Simulation summary

| formula | symmetry | method | calculated band gap [eV] | lab value |
|---|---|---|---|---|
| NaAu3Te2 | P-3m1 | HSEsol | 0.90 | - |
| BaCd(SO4)2 | P-3c1 | hybrid DFT (HSE06) | 6.37 | - |
| Ba4HfSb2Se2S | R3m | hybrid DFT (HSE06) | 0.19 | - |
| In2AlRhS6 | R3 | r²SCANh | 2.16 | - |
| CsLa2CuS4 | Cmcm | r²SCAN+rVV10 | 1.22 | - |
| LiAgBa2Br6 | C2/m | BEEF-vdW | 3.14 | - |
| SrCaTiO4 | P4/nmm | hybrid DFT (HSE06) | 3.46 | - |
| PbCO3 (lead(II) carbonate) | R-3c | hybrid DFT (HSE06) | 4.51 | PbCO3 (Pnma): band gap 4.4 eV |